Computed values

At the rev-vdW-DF2//r2SCAN+rVV10 level, SiMe2Cl2 adsorbed on amorphous SiO2 with 4.1 OH per nm² (coverage 0.69 per nm², intact) (remark: the same calculation in r2SCAN+rVV10 missed its lab check; one small patch, and a learned potential made the glass; the surface is metastable, as it has a lower form) shows an E_ad (negative values indicate attraction to the surface) of -0.75 eV.
At the HSE06-D3//r2SCAN+rVV10 level, MgCp2 adsorbed on fluorinated monoclinic HfO2(-111), with 18.3 F per nm² (molecular adsorbate, areal density 0.76 nm⁻²) (remark: not checked against measurements; partly dissociated, with a bond stretched by over 18%; the surface is metastable, as it has a lower form; a bond of the surface opens) shows an E_ad (negative values indicate attraction to the surface) of -1.23 eV.